Calculated properties

Compound	Space group	Theory	Volume [Å3/atom]
orthorhombic ordered Sn0.5Ge0.5Se	Pmn2_1	rVV10	26.9
CrMnSe2	P4/mmm	SevenNet-l3i5 (machine-learned potential)	19.1